Computed values

compound, space group, case, theory, result
hexagonal Mg₂Be₃(PO₄)₃(OH)·6H₂O, P6₃, -, DFT (r2SCAN), elastic shear modulus 39 GPa; Young's modulus 97 GPa
Ba3AlBi3, Cmce, (203) surface, r2SCAN+rVV10, γ_surf 0.53 J/m^2